Calculations on substitutional Cl on the Ge site (Cl_Ge) in pyrite-type GeN2 (sublattice concentration 1/8) with r2SCAN yield a unit-cell parameter a of 4.756 Å, a mean distance between the dopant and its 6 nearest neighbours of 2.218 Å and a volume change per atom of 4.738 %.
With rVV10, we obtain for substitutional Sn on the Sb site (Sn_Sb) in In3SbTe6 (P2_1/m) (sublattice concentration 1/4) a density of states N(E) averaged over approximately E_F ± 0.4 eV of 0.237 states/eV per atom.
Calculations on a (0001)-oriented slab of Ni6Sc2Si (slab thickness of about 11 Å, indexed in the ordered cell, Ni atoms nearest the surface replaced with Pt) with PBEsol yield a density of states N(E) averaged over approximately E_F ± 0.2 eV of 0.460 states/eV per atom.
Calculations on neutral Pt on the Zn site (Pt_Zn) (9-fold site) in PtY2Zn5 (P2_1/m) (32-site supercell, all Δμ = 0 relative to the elemental phases) with HSE06 (remark: doubtful: it includes the strain energy of another functional's geometry) yield a defect formation energy of -1.23 eV.